Relaxed structures from a DFT study of interstitial H near the interface of Hf0.5Zr0.5O2/SiO2 on Si(001)

They can include metastable forms and reference structures, such as a clean host or a free molecule. Learned potentials proposed many of the starting structures, and made any amorphous part.

A periodic cell (H5Hf17O130Si122Zr16, charge -1), relaxed in r2SCAN:
290
Lattice="10.8885 0 0 0 10.8885 0 1.0861 -0.355 38.0228" pbc="T T T"
O 2.863 2.74 0.158
O 8.326 8.125 0.206
Si 4.045 3.863 0.29
Si 9.476 9.275 0.257
Si 1.603 1.738 0.425
Si 2.019 7.056 0.379
Si 4.116 9.4 0.43
Si 7.216 6.975 0.499
Si 7.524 1.806 0.571
Si 9.195 3.589 0.61
Si 0.254 8.156 1.546
Si 2.839 0.063 1.628
Si 8.5 0.029 1.717
Si 5.687 2.791 1.659
Si 3.043 5.473 1.728
Si 5.647 8.202 1.748
Si 8.323 5.394 1.808
Si 0.113 2.774 1.861
Si 4.283 1.393 2.99
Si 9.796 6.808 3.009
Si 1.538 9.541 3.009
Si 1.572 4.171 3.079
Si 4.353 6.817 3.139
Si 7.047 9.585 3.053
Si 9.793 1.307 3.203
Si 6.937 4.115 3.169
Si 5.642 0.04 4.396
Si 2.938 2.755 4.391
Si 2.922 8.202 4.399
Si 8.414 8.182 4.383
Si 0.266 -0.038 4.506
Si 8.359 2.718 4.454
Si 0.226 5.503 4.454
Si 5.655 5.481 4.547
Si 1.613 1.388 5.805
Si 6.989 1.378 5.8
Si 4.258 4.1 5.821
Si 9.742 4.106 5.791
Si 1.577 6.861 5.8
Si 7.065 6.853 5.821
Si 9.742 9.515 5.813
Si 4.293 9.558 5.779
Si 8.37 0.015 7.137
Si 2.958 0.035 7.178
Si 0.22 2.744 7.154
Si 5.643 2.747 7.158
Si 2.918 5.492 7.16
Si 8.4 5.466 7.181
Si 0.212 8.176 7.183
Si 5.668 8.208 7.159
Si 4.317 1.399 8.546
Si 9.721 1.381 8.506
Si 1.566 4.135 8.517
Si 7.004 4.102 8.52
Si 4.3 6.832 8.524
Si 1.574 9.549 8.521
Si 7.032 9.567 8.53
Si 9.749 6.824 8.559
Si 5.697 0.049 9.896
Si 11.063 -0.003 9.86
Si 8.348 2.731 9.883
Si 2.958 2.804 9.865
Si 5.657 5.465 9.892
Si 11.101 5.462 9.914
Si 2.953 8.208 9.889
Si 8.372 8.194 9.902
Si 1.563 1.403 11.108
Si 9.682 4.109 11.232
Si 1.585 6.844 11.248
Si 4.354 9.571 11.236
Si 7.023 1.385 11.323
Si 4.323 4.124 11.304
Si 6.997 6.837 11.258
Si 9.707 9.551 11.297
Si 2.975 0.129 12.453
Si 11.055 2.674 12.468
Si 2.968 5.535 12.631
Si 8.348 5.491 12.626
Si 11.106 8.189 12.619
Si 8.324 -0.023 12.721
Si 5.677 2.757 12.709
Si 5.68 8.206 12.659
Si 1.519 4.075 13.731
Si 1.669 9.634 13.77
Si 9.771 1.338 13.96
Si 4.269 1.364 14.01
Si 9.737 6.84 14
Si 7.016 4.154 14.079
Si 4.256 6.941 14.075
Si 6.994 9.505 14.185
Si 2.59 2.581 15.137
Si 10.95 5.2 15.136
Si 0.552 0.204 15.191
Si 8.721 2.976 15.237
Si 3.269 8.787 15.248
Si 5.085 10.422 15.281
Si 5.843 5.8 15.366
Si 8.236 7.89 15.515
O 1.552 1.418 15.627
O 9.877 4.059 15.668
O 7.047 6.81 15.811
H 0.906 5.794 16.191
O 2.907 3.429 16.481
O 8.137 2.206 16.551
O 11.206 10.271 16.586
H 5.374 -0.06 16.686
O 2.466 8.638 16.696
O 5.075 5.455 16.757
O 8.901 8.208 16.977
Si 1.287 9.383 17.565
O 6.21 3.397 17.822
O 10.015 5.985 17.849
Si 7.728 2.822 18.006
Si 2.455 3.479 18.048
Si 5.216 4.63 18.14
O 0.947 4.054 18.227
Si 9.781 7.534 18.204
O 11.207 8.317 18.279
O 8.882 3.883 18.36
O 2.627 1.981 18.624
O 3.711 4.326 18.685
O 2.044 10.299 18.663
Si 10.356 4.62 18.817
O 7.508 1.622 19.049
O 5.999 5.476 19.281
Si 2.089 0.777 19.542
O 8.968 7.774 19.628
O 0.568 1.186 19.927
H 10.256 3.424 19.972
O 6.664 10.16 20.011
O 10.665 5.553 20.16
Si 7.532 0.632 20.31
O 9.11 0.297 20.544
Si 6.425 5.182 20.817
O 2.975 0.594 20.878
Si 10.412 1.032 21.121
O 7.881 4.596 21.16
Si 9.246 7.988 21.219
Hf 6.048 8.823 21.307
O 5.332 4.141 21.462
O 6.375 6.673 21.483
O 10.428 8.963 21.534
Zr 9.888 4.503 21.617
O 7.046 1.29 21.694
O 3.319 5.75 21.694
O 4.196 8.236 21.941
O 10.124 2.399 22.016
O 7.894 8.584 22.036
O 2.884 3.139 22.175
Si 3.938 4.349 22.22
O 9.391 6.631 22.16
O 1.6 7.676 22.167
O 11.079 0.263 22.39
Si 3.065 7.171 22.401
O 5.454 10.266 22.603
Hf 3.173 1.032 22.798
O 11.36 4.791 23.12
Zr 0.719 9.212 23.122
Zr 7.622 6.585 23.316
O 2.621 9.963 23.303
Hf 6.602 0.851 23.576
O 4.909 1.935 23.618
O 1.643 1.809 23.785
O 3.878 4.57 23.883
O 6.484 4.979 23.855
Hf 10.467 1.551 23.987
O 8.895 4.841 23.98
O 8.435 1.92 24.064
O 3.368 7.174 24.079
O 5.907 7.579 24.083
Zr 4.477 9.169 24.146
Hf 1.878 3.824 24.188
Zr 10.45 6.006 24.721
O 11.501 7.824 24.699
O 8.731 7.433 24.817
O 10.665 10.616 24.796
O 6.273 10.127 24.925
Zr 7.566 3.603 25.044
Hf 5.067 5.912 25.022
O 3.742 0.315 25.123
O 11.02 3.083 25.295
O 1.414 5.463 25.476
O 6.591 1.66 25.59
Zr 4.559 2.207 25.781
O 2.721 3.02 25.958
O 5.623 4.02 25.987
Hf 2.162 7.299 26.042
O 3.727 8.737 26.068
O 6.721 6.269 26.372
O 3.784 6.021 26.558
O 9.823 5.992 26.637
O 8.651 9.728 26.576
Hf 8.332 7.559 26.808
Hf 10.555 10.422 26.82
Zr 6.854 10.626 26.797
O 1.486 0.774 26.93
O 1.291 9.105 26.924
Zr 3.054 10.452 26.947
O 8.023 3.727 26.969
O 9.958 1.455 27.103
Hf 0.952 2.714 27.183
O 4.732 0.872 27.416
O 6.529 8.789 27.625
Zr 6.518 4.904 27.931
O 1.886 6.838 28.091
O 9.983 7.912 28.097
O 7.31 1.114 28.249
O 10.417 3.906 28.259
Hf 8.902 2.491 28.447
O 2.256 3.743 28.396
O 4.916 3.634 28.499
Zr 3.37 5.456 28.544
O 8.056 6.146 28.598
Hf 9.989 5.853 28.791
O 5.225 6.388 28.92
O 2.802 9.666 28.947
O 10.629 10.321 28.936
Zr 0.843 8.5 29.044
Zr 5.626 1.855 29.262
O 0.924 1.851 29.447
O 7.31 3.444 29.473
Hf 5.791 8.314 29.452
O 5.424 10.449 29.732
O 3.743 1.476 29.972
O 11.082 6.921 30.204
Hf 2.37 2.939 30.279
O 9.265 1.858 30.352
O 2.92 5.082 30.454
O 7.396 8.183 30.457
Hf 3.616 10.335 30.59
Zr 10.898 0.473 30.663
O 9.561 4.652 30.811
O 4.435 8.449 30.981
O 0.94 9.348 30.977
O 5.854 2.498 31.334
Zr 7.934 3.235 31.475
O 1.991 0.846 31.697
O 1.063 3.667 31.731
Si 10.591 4.492 32.032
Si 7.726 8.404 32.019
O 3.51 3.35 32.163
O 7.099 4.947 32.162
Hf 11.179 7.85 32.212
O 2.411 7.205 32.345
O 9.188 7.852 32.294
O 9.898 0.1 32.397
O 7.478 9.954 32.39
Zr 2.527 5.165 32.548
Si 4.848 2.589 32.61
O 7.813 1.705 32.736
O 11.236 5.802 32.71
O 3.246 9.829 32.79
O 6.525 7.599 32.86
Si 8.417 0.242 33.02
O 4.295 1.112 33.022
Hf 4.081 7.945 33.029
Si 2.783 0.466 33.084
O 4.755 5.943 33.05
O 9.784 3.587 33.155
Si 6.401 5.946 33.187
O 5.453 3.325 33.941
O 11.22 8.706 34.012
O 1.955 0.769 34.408
O 2.449 5.21 34.522
O 8.254 0.058 34.645
O 7.21 5.833 34.603
Si 10.002 3.435 34.808
O 3.435 7.629 34.904
O 11.525 2.877 35.161
O 8.81 2.505 35.346
O 9.281 7.463 35.338
O 3.499 2.548 35.432
O 9.658 4.907 35.377
Si 10.777 8.141 35.444
Si 1.974 1.95 35.528
Si 5.125 2.809 35.465
Si 2.465 6.472 35.532
Si 7.822 1.247 35.649
O 6.212 1.584 35.626
Si 8.509 6.057 35.562
O 11.846 6.993 35.841
O 5.45 3.82 36.709
O 10.818 9.234 36.684
O 1.88 1.27 37.001
O 2.899 5.905 36.999
O 7.889 5.997 37.067
O 8.17 0.793 37.154
H 5.85 9.62 37.243
H 10.771 3.66 37.306
O 4.118 7.912 37.976

A periodic cell (H5Hf17O130Si122Zr16, charge +1), relaxed in r2SCAN:
290
Lattice="10.8885 0 0 0 10.8885 0 1.0861 -0.355 38.0228" pbc="T T T"
O 2.857 2.732 0.126
O 8.325 8.112 0.189
Si 4.035 3.859 0.285
Si 9.464 9.272 0.268
Si 1.597 1.734 0.414
Si 2.012 7.055 0.389
Si 4.112 9.39 0.419
Si 7.21 6.97 0.501
Si 7.516 1.804 0.574
Si 9.189 3.582 0.603
Si 0.249 8.155 1.548
Si 2.835 0.056 1.614
Si 8.49 0.025 1.719
Si 5.679 2.788 1.655
Si 3.038 5.466 1.726
Si 5.642 8.199 1.744
Si 8.32 5.388 1.801
Si 0.11 2.769 1.851
Si 4.279 1.383 2.979
Si 9.795 6.799 3.003
Si 1.54 9.538 3.004
Si 1.569 4.161 3.074
Si 4.354 6.808 3.133
Si 7.042 9.576 3.051
Si 9.794 1.3 3.197
Si 6.936 4.108 3.163
Si 5.639 0.033 4.389
Si 2.938 2.744 4.381
Si 8.36 2.711 4.447
Si 0.226 5.496 4.447
Si 2.923 8.195 4.392
Si 8.414 8.172 4.375
Si 5.657 5.473 4.541
Si 0.268 10.844 4.499
Si 1.618 1.379 5.797
Si 6.992 1.368 5.79
Si 4.262 4.087 5.808
Si 9.745 4.098 5.784
Si 7.07 6.843 5.813
Si 1.58 6.851 5.791
Si 4.296 9.549 5.771
Si 9.746 9.504 5.802
Si 8.374 0.002 7.124
Si 0.227 2.736 7.143
Si 5.648 2.737 7.148
Si 2.923 5.477 7.144
Si 5.675 8.198 7.148
Si 2.964 0.025 7.17
Si 8.406 5.458 7.174
Si 0.217 8.167 7.173
Si 4.327 1.387 8.537
Si 9.73 1.367 8.487
Si 1.577 4.121 8.507
Si 7.012 4.089 8.509
Si 4.308 6.815 8.503
Si 1.582 9.537 8.511
Si 7.04 9.553 8.519
Si 9.757 6.816 8.551
Si 11.07 -0.011 9.845
Si 5.708 0.035 9.883
Si 8.361 2.714 9.864
Si 2.97 2.791 9.857
Si 5.663 5.453 9.876
Si 11.112 5.451 9.899
Si 2.964 8.187 9.867
Si 8.383 8.186 9.898
Si 1.574 1.388 11.096
Si 9.699 4.089 11.211
Si 1.599 6.829 11.232
Si 7.004 6.82 11.242
Si 4.365 9.544 11.209
Si 7.044 1.368 11.305
Si 4.338 4.112 11.294
Si 9.721 9.551 11.289
Si 2.979 0.09 12.421
Si 11.072 2.666 12.46
Si 2.981 5.524 12.619
Si 8.356 5.461 12.596
Si 5.694 8.194 12.643
Si 11.127 8.185 12.597
Si 8.346 -0.02 12.724
Si 5.702 2.736 12.686
Si 1.549 4.052 13.733
Si 1.683 9.615 13.776
Si 4.299 1.312 13.948
Si 9.747 6.822 13.947
Si 9.8 1.343 13.972
Si 7.044 4.123 14.072
Si 4.269 6.93 14.058
Si 7.011 9.495 14.171
Si 2.643 2.516 15.076
Si 10.97 5.209 15.095
Si 0.577 0.195 15.195
Si 3.294 8.775 15.246
Si 8.776 2.999 15.256
Si 5.866 5.781 15.318
Si 5.106 10.405 15.269
Si 8.247 7.855 15.462
O 1.585 1.404 15.651
O 9.896 4.115 15.77
O 7.071 6.775 15.806
H 0.872 5.848 16.176
O 3.086 3.329 16.423
O 8.273 2.251 16.629
O 11.221 10.263 16.606
H 5.382 -0.048 16.67
O 5.102 5.424 16.723
O 2.503 8.644 16.72
O 8.931 8.113 16.953
Si 1.307 9.369 17.561
Si 2.655 3.37 17.968
O 6.585 3.698 17.953
Si 7.912 2.793 18.1
O 1.143 4.03 18.147
Si 5.34 4.714 18.136
O 10.06 5.947 18.052
Si 9.788 7.553 18.206
O 11.237 8.265 18.269
O 2.681 1.9 18.602
Si 10.562 4.529 18.619
O 9.301 3.51 18.675
O 3.882 4.191 18.663
O 1.995 10.254 18.733
O 7.427 1.609 19.056
O 5.885 5.686 19.315
Si 2.083 0.754 19.557
O 8.98 7.774 19.626
O 0.578 1.263 19.931
O 6.619 10.137 19.991
Si 7.516 0.585 20.288
O 10.865 4.838 20.27
O 9.112 0.261 20.416
H 0.855 5.181 20.499
Si 6.345 5.277 20.811
O 2.949 0.596 20.907
O 7.8 4.597 21.034
Si 10.362 1.033 21.061
Si 9.171 8.031 21.221
Hf 5.964 8.863 21.324
O 5.283 4.218 21.463
O 6.353 6.73 21.536
O 10.375 8.963 21.564
O 7.1 1.222 21.704
O 3.201 5.762 21.684
O 10.001 2.451 21.845
O 4.123 8.247 21.903
Zr 9.58 4.44 21.97
O 7.841 8.641 22.045
O 9.292 6.615 22.067
O 2.858 3.159 22.184
Si 3.887 4.388 22.226
O 1.522 7.675 22.181
O 10.95 0.298 22.382
Si 3.001 7.199 22.409
O 5.364 10.317 22.611
Hf 3.16 1.052 22.815
O 11.292 4.805 23.119
Zr 0.662 9.237 23.151
O 2.551 9.98 23.3
Zr 7.56 6.718 23.383
Hf 6.576 0.871 23.587
O 4.898 1.974 23.618
O 1.575 1.822 23.737
O 3.836 4.624 23.876
O 8.861 4.862 23.913
O 6.475 5.06 23.854
Hf 10.427 1.535 24.013
O 8.415 2.005 24.023
O 3.332 7.217 24.076
O 5.86 7.652 24.106
Hf 1.839 3.831 24.194
Zr 4.407 9.227 24.176
O 11.467 7.836 24.719
Zr 10.436 6.032 24.786
O 8.736 7.469 24.839
O 10.626 10.626 24.804
O 6.241 10.169 24.928
Hf 5.027 5.943 25.031
O 3.703 0.332 25.096
Zr 7.484 3.621 25.088
O 10.989 3.102 25.284
O 1.399 5.483 25.475
O 6.581 1.699 25.582
Zr 4.528 2.211 25.8
O 2.691 3.023 25.924
O 5.568 4.037 25.954
Hf 2.144 7.322 26.074
O 3.698 8.768 26.088
O 6.711 6.266 26.358
O 3.76 6.051 26.561
O 8.617 9.745 26.589
O 9.787 5.984 26.651
Zr 6.808 10.624 26.828
O 1.454 0.788 26.909
Hf 8.299 7.582 26.858
O 1.258 9.119 26.934
Hf 10.516 10.438 26.865
O 7.994 3.749 26.968
Zr 3.009 10.468 26.986
O 9.926 1.475 27.093
Hf 0.917 2.726 27.207
O 4.715 0.859 27.395
O 6.516 8.774 27.625
Zr 6.493 4.926 27.96
O 1.874 6.858 28.099
O 9.952 7.911 28.108
O 7.288 1.131 28.239
O 10.389 3.921 28.258
O 2.247 3.741 28.379
Hf 8.88 2.499 28.472
O 4.904 3.629 28.465
Zr 3.344 5.459 28.565
O 8.021 6.177 28.607
Hf 9.954 5.852 28.844
O 5.206 6.386 28.918
O 10.594 10.33 28.939
O 2.76 9.701 28.959
Zr 11.701 8.506 29.071
Zr 5.611 1.873 29.28
O 0.893 1.861 29.418
O 7.295 3.467 29.471
Hf 5.77 8.317 29.474
O 5.413 10.455 29.709
O 3.724 1.488 29.947
O 11.07 6.917 30.202
Hf 2.337 2.94 30.285
O 9.246 1.871 30.354
O 2.894 5.073 30.445
O 7.377 8.183 30.463
Hf 3.613 10.352 30.602
Zr 10.878 0.482 30.686
O 9.542 4.677 30.796
O 4.408 8.461 30.968
O 0.885 9.354 30.984
O 5.827 2.516 31.321
Zr 7.909 3.252 31.506
O 1.965 0.86 31.674
O 1.03 3.671 31.721
Si 10.564 4.502 32.031
Si 7.705 8.402 32.032
O 3.481 3.349 32.152
O 7.065 4.961 32.153
O 2.39 7.204 32.34
O 9.167 7.844 32.291
Hf 11.158 7.857 32.251
O 9.87 0.119 32.394
O 7.461 9.956 32.382
Si 4.821 2.591 32.607
Zr 2.507 5.167 32.575
O 7.774 1.702 32.719
O 11.215 5.806 32.712
O 3.202 9.832 32.764
O 6.493 7.605 32.86
Si 8.387 0.246 33.027
O 4.272 1.098 32.966
O 4.724 5.948 33.048
Si 2.751 0.472 33.074
O 9.738 3.595 33.133
Hf 4.05 7.949 33.052
Si 6.372 5.951 33.196
O 5.432 3.319 33.929
O 11.191 8.723 34.023
O 1.925 0.777 34.39
O 2.424 5.216 34.526
O 8.226 0.061 34.642
O 7.186 5.835 34.599
Si 9.972 3.438 34.803
O 3.4 7.631 34.901
O 11.5 2.88 35.128
O 8.776 2.507 35.32
O 9.252 7.471 35.324
O 3.475 2.551 35.395
O 9.635 4.914 35.352
Si 1.949 1.957 35.521
Si 5.102 2.809 35.466
Si 10.743 8.151 35.461
O 6.185 1.58 35.611
Si 8.486 6.062 35.566
Si 2.432 6.475 35.551
Si 7.795 1.248 35.656
O 11.811 6.992 35.826
O 5.433 3.825 36.696
O 10.802 9.242 36.689
O 1.864 1.275 36.986
O 2.871 5.905 37.003
O 7.874 5.993 37.065
O 8.156 0.798 37.151
H 5.846 9.605 37.229
H 10.753 3.645 37.29
O 4.116 7.899 37.961

A periodic cell (H5Hf17O130Si122Zr16, net moment 1 μB), relaxed in r2SCAN:
290
Lattice="10.8885 0 0 0 10.8885 0 1.0861 -0.355 38.0228" pbc="T T T"
O 2.854 2.735 0.143
O 8.319 8.118 0.199
Si 4.033 3.861 0.289
Si 9.462 9.274 0.265
Si 1.593 1.736 0.418
Si 2.008 7.055 0.384
Si 4.107 9.394 0.422
Si 7.205 6.973 0.501
Si 7.512 1.804 0.573
Si 9.184 3.584 0.606
Si 0.244 8.154 1.546
Si 2.829 0.058 1.617
Si 8.486 0.026 1.718
Si 5.675 2.788 1.656
Si 3.032 5.468 1.727
Si 5.636 8.199 1.746
Si 8.313 5.389 1.802
Si 0.104 2.77 1.855
Si 4.273 1.385 2.981
Si 9.788 6.801 3.003
Si 1.532 9.537 3.003
Si 1.562 4.163 3.075
Si 4.346 6.81 3.134
Si 7.036 9.579 3.05
Si 9.786 1.301 3.198
Si 6.929 4.109 3.163
Si 5.631 0.033 4.388
Si 2.93 2.745 4.382
Si 8.351 2.711 4.446
Si 0.216 5.496 4.446
Si 2.914 8.195 4.392
Si 8.405 8.173 4.375
Si 5.648 5.473 4.54
Si 0.259 10.843 4.499
Si 1.608 1.379 5.796
Si 6.982 1.369 5.789
Si 4.252 4.088 5.809
Si 9.734 4.098 5.782
Si 7.059 6.843 5.812
Si 1.569 6.851 5.79
Si 4.286 9.549 5.77
Si 9.735 9.505 5.803
Si 8.362 0.003 7.123
Si 0.214 2.735 7.141
Si 5.637 2.736 7.147
Si 2.91 5.478 7.144
Si 5.662 8.197 7.146
Si 2.952 0.024 7.168
Si 8.393 5.456 7.172
Si 0.205 8.165 7.172
Si 4.314 1.386 8.535
Si 9.716 1.368 8.487
Si 1.561 4.121 8.504
Si 6.998 4.089 8.508
Si 4.294 6.816 8.503
Si 9.744 6.814 8.548
Si 1.569 9.536 8.509
Si 7.027 9.553 8.516
Si 11.056 -0.014 9.842
Si 5.692 0.032 9.882
Si 8.346 2.714 9.864
Si 2.954 2.79 9.851
Si 11.097 5.449 9.899
Si 5.647 5.452 9.874
Si 2.949 8.187 9.868
Si 8.367 8.183 9.891
Si 1.561 1.386 11.09
Si 9.681 4.089 11.212
Si 1.583 6.828 11.232
Si 6.987 6.822 11.238
Si 4.349 9.544 11.213
Si 7.026 1.367 11.302
Si 4.316 4.112 11.288
Si 9.705 9.543 11.282
Si 2.964 0.093 12.424
Si 11.059 2.66 12.451
Si 2.963 5.522 12.621
Si 8.335 5.466 12.594
Si 5.677 8.189 12.645
Si 11.108 8.18 12.597
Si 8.329 -0.031 12.712
Si 5.676 2.736 12.676
Si 1.526 4.049 13.727
Si 1.666 9.613 13.771
Si 9.784 1.328 13.95
Si 4.276 1.322 13.953
Si 9.728 6.822 13.95
Si 7.01 4.127 14.053
Si 4.252 6.926 14.064
Si 6.996 9.492 14.168
Si 2.622 2.531 15.089
Si 10.934 5.19 15.09
Si 0.559 0.19 15.193
Si 8.726 2.971 15.211
Si 3.278 8.778 15.244
Si 5.845 5.777 15.335
Si 5.091 10.409 15.261
Si 8.234 7.861 15.473
O 1.565 1.402 15.626
O 9.843 4.088 15.7
O 7.058 6.775 15.789
H 0.842 5.823 16.164
O 3.046 3.347 16.427
O 8.175 2.19 16.539
O 11.211 10.262 16.601
H 5.371 -0.05 16.662
O 5.097 5.435 16.742
O 2.493 8.653 16.712
O 8.903 8.136 16.958
Si 1.29 9.362 17.567
O 6.462 3.569 17.887
Si 7.841 2.733 18.027
Si 2.565 3.388 17.977
O 1.03 3.986 18.04
O 9.996 5.934 17.962
Si 5.297 4.661 18.138
Si 9.773 7.525 18.195
O 11.221 8.245 18.239
O 2.646 1.882 18.545
O 9.2 3.495 18.521
O 3.815 4.208 18.648
Si 10.476 4.522 18.622
O 1.977 10.244 18.739
O 7.424 1.536 19.003
O 5.927 5.58 19.316
Si 2.063 0.764 19.543
O 8.995 7.755 19.63
O 11.442 1.256 19.909
O 6.633 10.108 20.009
O 10.716 4.805 20.191
Si 7.51 0.575 20.286
H 1.966 3.692 20.334
O 9.105 0.269 20.457
Si 6.381 5.227 20.831
O 2.932 0.63 20.898
Si 10.372 1.036 21.075
O 7.835 4.591 21.102
Si 9.211 8.027 21.221
Hf 5.997 8.833 21.348
O 5.307 4.177 21.486
O 6.367 6.704 21.523
O 10.409 8.976 21.541
O 7.071 1.24 21.683
O 3.286 5.771 21.728
Zr 9.744 4.496 21.828
O 10.035 2.434 21.898
O 4.145 8.259 21.94
O 7.876 8.62 22.049
O 9.355 6.634 22.098
O 1.552 7.679 22.202
O 2.889 3.159 22.251
Si 3.927 4.385 22.266
O 11.006 0.293 22.374
Si 3.027 7.196 22.43
O 5.394 10.309 22.616
Hf 3.167 1.051 22.818
Zr 0.683 9.236 23.146
O 11.324 4.806 23.172
O 2.573 9.984 23.312
Zr 7.605 6.664 23.363
Hf 6.593 0.875 23.579
O 4.913 1.967 23.627
O 1.6 1.818 23.769
O 3.864 4.615 23.921
O 6.478 5.041 23.865
Hf 10.442 1.56 23.981
O 8.422 1.99 24.033
O 8.877 4.889 23.96
O 3.35 7.216 24.102
O 5.889 7.639 24.09
Hf 1.863 3.832 24.222
Zr 4.439 9.219 24.175
O 11.484 7.843 24.726
Zr 10.446 6.03 24.788
O 8.739 7.473 24.841
O 10.63 10.646 24.797
O 6.263 10.167 24.928
Hf 5.055 5.956 25.043
O 3.724 0.336 25.112
Zr 7.532 3.635 25.069
O 11.001 3.09 25.302
O 1.41 5.483 25.512
O 6.597 1.695 25.591
Zr 4.556 2.228 25.794
O 2.71 3.02 25.96
O 5.605 4.046 25.983
Hf 2.158 7.327 26.072
O 3.721 8.771 26.097
O 6.719 6.289 26.374
O 3.779 6.053 26.574
O 8.635 9.753 26.591
O 9.797 5.999 26.667
Zr 6.833 -0.245 26.816
Hf 8.314 7.591 26.847
Hf 10.538 10.448 26.845
O 1.466 0.792 26.923
O 1.275 9.127 26.935
O 8.011 3.755 26.976
Zr 3.033 10.48 26.975
O 9.94 1.477 27.117
Hf 0.929 2.729 27.21
O 4.727 0.881 27.407
O 6.525 8.798 27.631
Zr 6.503 4.928 27.952
O 1.89 6.871 28.11
O 9.964 7.924 28.116
O 7.297 1.137 28.252
O 10.4 3.928 28.272
O 2.246 3.759 28.397
Hf 8.887 2.511 28.468
O 4.907 3.645 28.487
Zr 3.357 5.471 28.564
O 8.03 6.178 28.616
Hf 9.961 5.864 28.835
O 5.216 6.399 28.929
O 10.61 10.338 28.939
O 2.776 9.705 28.96
Zr 11.714 8.517 29.065
Zr 5.615 1.878 29.276
O 0.907 1.867 29.434
O 7.297 3.47 29.48
Hf 5.779 8.328 29.467
O 5.417 10.466 29.725
O 3.731 1.496 29.962
O 11.075 6.93 30.212
Hf 2.35 2.952 30.287
O 9.253 1.88 30.361
O 2.91 5.087 30.459
O 7.383 8.195 30.465
Hf 3.615 10.357 30.601
Zr 10.884 0.489 30.676
O 9.544 4.68 30.811
O 4.419 8.467 30.978
O 0.903 9.363 30.987
O 5.835 2.519 31.333
Zr 7.915 3.254 31.497
O 1.973 0.864 31.688
O 1.04 3.682 31.728
Si 10.571 4.509 32.037
Si 7.709 8.413 32.031
O 3.487 3.356 32.166
O 7.075 4.964 32.161
Hf 11.162 7.864 32.236
O 2.394 7.215 32.345
O 9.171 7.857 32.3
O 9.877 0.118 32.397
O 7.462 9.965 32.389
Si 4.828 2.599 32.613
Zr 2.51 5.176 32.565
O 7.787 1.712 32.733
O 11.219 5.814 32.72
O 3.216 9.839 32.78
O 6.502 7.612 32.864
Si 8.396 0.253 33.025
O 4.279 1.111 32.995
Hf 4.059 7.957 33.043
Si 2.76 0.478 33.081
O 9.755 3.599 33.148
O 4.733 5.955 33.052
Si 6.38 5.958 33.194
O 5.437 3.33 33.939
O 11.2 8.724 34.023
O 1.932 0.781 34.4
O 2.431 5.219 34.527
O 8.236 0.066 34.645
O 7.191 5.842 34.604
Si 9.98 3.443 34.808
O 3.411 7.637 34.905
O 11.506 2.886 35.147
O 8.787 2.513 35.337
O 9.26 7.473 35.334
O 3.481 2.555 35.416
O 9.641 4.917 35.368
Si 1.954 1.96 35.526
Si 5.107 2.814 35.468
Si 2.443 6.479 35.543
Si 10.754 8.152 35.456
O 6.192 1.587 35.621
Si 8.491 6.066 35.566
Si 7.803 1.253 35.654
O 11.823 6.999 35.837
O 5.435 3.826 36.706
O 10.803 9.243 36.69
O 1.864 1.276 36.993
O 2.877 5.906 37.001
O 7.873 5.999 37.067
O 8.156 0.797 37.152
H 5.842 9.61 37.234
H 10.755 3.65 37.298
O 4.11 7.904 37.969
